DFT results

HSE06 ΔSCF on r²SCAN+rVV10 geometries gives a surface Zn atom (bonded to 4 O, and to Cl of the adsorbate; 1.2 Å below the adsorbate-free surface's top heavy atom) beside reacted TaCl5 (split into Cl4Ta (on O and Zn) and Cl (on Zn)) on hydroxylated wurtzite ZnO(0001) surface with 5.6 OH per nm² in bridge sites (adsorbate coverage of 0.92 per nm²) (remark: its lab check passed, but had no case like this; the slab has an unscreened polarization field; the slab's own field lowers the top's lines by roughly 0.2 eV against the substrate's; other products may be lower) a core-level Zn 2p3/2 binding-energy shift (relative to the substrate's own line) of 0.32 eV.